Crystal & Space group & Case & Functional & Remark & Surface energy per unit area [J/m^2] \\
\hline
Sr3PdSn3Bi2 & P-62m & (10-10) surface, 7.1 Å film & HSE06 hybrid DFT & doubtful: it includes the strain energy of another functional's geometry & 0.36 \\